First-principles data

r2SCAN meta-GGA run on Ti2RhAu (P4/mmm) finished: worst-axis resistivity scaling figure of merit ρ_0 × λ = 22.0 ×10⁻¹⁶ Ω m²
r²SCAN+U run on Zn3Al4Cr2O12 (C2/m) finished: average QTAIM charge of Zn = 1.34 e, average QTAIM charge of Al = 2.58 e, average QTAIM charge of Cr = 1.85 e, average QTAIM charge of O = -1.50 e
r2SCAN meta-GGA run on Zn6Ga5 (C2/m) finished: interband part of Im ε(ω) at a photon energy of 3 eV = 8.9, interband part of Im ε(ω) at a photon energy of 5 eV = 1.8
r²SCAN shifted to the HSE06 gap run on Rb4SrNp3O12 (Im-3m) finished: n(0) = 2.00, electronic dielectric constant = 4.01, refractive index at a wavelength of 589 nm = 2.06, Abbe number = 22, lowest photon energy with direct absorption coefficient α_dir ≥ 1 μm⁻¹ = 4.11 eV, calculated absorption threshold measured from the band-gap energy = 0.57 eV
r2SCAN meta-GGA run on TiNb3Fe8 (R3m) finished: average QTAIM charge of Ti = 1.32 e, average QTAIM charge of Nb = 0.81 e, average QTAIM charge of Fe = -0.47 e
r2SCAN meta-GGA run on CaMgRh (Pnma) finished: interband part of Im ε(ω) at a photon energy of 3 eV = 8.8, interband part of Im ε(ω) at a photon energy of 5 eV = 3.3
r²SCAN+U run on Cs2Ni(SO4)2·6H2O (P21/c) finished: average QTAIM charge of Cs = 0.91 e, average QTAIM charge of Ni = 1.42 e, average QTAIM charge of H = 0.64 e, average QTAIM charge of S = 4.06 e, average QTAIM charge of O = -1.36 e
r²SCAN+U+rVV10 run on Cu5MoCl12 (C2/m) finished: Cu 3d PDOS at E_F (states/eV/Cu atom) = 0.69, Mo 4d PDOS at E_F (states/eV/Mo atom) = 0.084, Cl 3p PDOS at E_F (states/eV/Cl atom) = 0.17
r2SCAN meta-GGA run on YPt4Cu (F-43m) finished: unscreened Drude plasma energy = 5.11 eV, α_s (opaque sample) = 36 %, luminous transmittance of a 10 nm thick film = 18 %, mean interband ε″ (800–2500 nm) = 38
r2SCAN meta-GGA run on Sr2BiAlO6 (P21/c) finished: mean Sr Bader volume = 15.6 Å³, mean Bi Bader volume = 11.7 Å³, mean Al Bader volume = 3.3 Å³, mean O Bader volume = 13.2 Å³
r²SCAN+rVV10 run on Co2GeTa4Se12 (C2/m) finished: unsigned quadrupole coupling constant (QCC) of Ge = 12.3 MHz, highest Ge NQR frequency = 1.98 MHz
r2SCAN meta-GGA run on CaScZn2 (P4/mmm) finished: worst-axis resistivity scaling figure of merit ρ_0 × λ = 29.0 ×10⁻¹⁶ Ω m²
r2SCAN meta-GGA run on Ti3ZnIn2 (P4/mmm) finished: unscreened Drude plasma energy = 3.68 eV, lowest of the three principal unscreened plasma energies = 1.63 eV, energy of the lowest-lying plasmon = 14.12 eV, α_s (opaque sample) = 46 %, luminous transmittance of a 10 nm thick film = 26 %, spectral extent of optical hyperbolicity = 0.00 eV
r²SCAN+rVV10 run on LaCuSnSe3 (P21/m) finished: EFG tensor eigenvalue V_zz for La = -4.01 ×10²¹ V/m², La quadrupolar asymmetry parameter η_Q = 0.77, unsigned quadrupole coupling constant (QCC) of La = 20.0 MHz, highest La NQR frequency = 4.01 MHz, EFG tensor eigenvalue V_zz for Cu = 1.88 ×10²¹ V/m², Cu quadrupolar asymmetry parameter η_Q = 0.57
r2SCAN meta-GGA run on LaMg14Al (P-6m2) finished: unscreened Drude plasma energy = 3.75 eV, lowest of the three principal unscreened plasma energies = 2.87 eV, energy of the lowest-lying plasmon = 11.08 eV, plasmonic figure of merit −ε′/ε″ at 633 nm = 1.4, α_s (opaque sample) = 18 %, luminous transmittance of a 10 nm thick film = 20 %
r2SCAN meta-GGA run on CaLa5Zn6 (Cmmm) finished: J_s = 0.034 T, spin polarization P at the Fermi energy = 12 %
r2SCAN meta-GGA run on CaMgAu2Al (I-4m2) finished: R(450 nm) = 64 %, R(550 nm) = 74 %, R(633 nm) = 82 %, R(650 nm) = 82 %
r2SCAN meta-GGA run on Sc4MgAl3 (P4/mmm) finished: worst-axis resistivity scaling figure of merit ρ_0 × λ = 18.1 ×10⁻¹⁶ Ω m²
r²SCAN+U+rVV10 run on TlCo2CrCl8 (R-3) finished: magnetic moment on the cobalt atom = 2.55 Bohr magnetons, magnetic moment on the chromium atom = -2.71 Bohr magnetons
r2SCAN meta-GGA run on CoRh5S8 (F-43m) finished: average QTAIM charge of Co = 0.84 e, average QTAIM charge of Rh = 0.58 e, average QTAIM charge of S = -0.47 e
r2SCAN meta-GGA run on Mg7In3 (C2/m) finished: CIELAB lightness L* = 94, a* value = 0.00, b* coordinate in CIELAB colour space = 1, chroma (C*_ab) = 1
r2SCAN meta-GGA run on FeAl (Cm) finished: free-carrier plasma frequency = 2.42 eV, root mean square (RMS) electron velocity on the Fermi surface = 2.85 ×10⁵ m/s, interconnect figure of merit ρλ = 25.8 ×10⁻¹⁶ Ω m², minimum plasma frequency = 1.56 eV, largest principal value of ω_p = 3.23 eV, product of bulk resistivity and mean free path (ρ_0λ) along the optimal axis = 15.4 ×10⁻¹⁶ Ω m²
r2SCAN meta-GGA run on SrCu9Si4 (I4/mcm) finished: modulus of elasticity in shear = 77.5 GPa, Young's modulus = 195 GPa, Poisson's ratio (μ) = 0.26, mass per unit volume = 6.80 g cm⁻³, bulk modulus = 136 GPa, universal anisotropy index A^U = 0.11
r2SCAN meta-GGA run on Nb6MnRh (Pm-3) finished: logarithmic derivative of the magnetic moment with respect to volume = 1.17, bulk modulus = 182 GPa